Computed values

## alpha-AlF3, substitutional indium impurity at the aluminum site
r2SCAN results
distance between In and its nearest neighbor F in the 0 charge state: 2.03 Å
indium displacement from the lattice site in the 0 charge state: 0.01 Å
distance between In and its nearest neighbor F in the -1 charge state: 2.18 Å
indium displacement from the lattice site in the -1 charge state: 0.24 Å
distance between In and its nearest neighbor F in the -2 charge state: 2.20 Å
indium displacement from the lattice site in the -2 charge state: 0.67 Å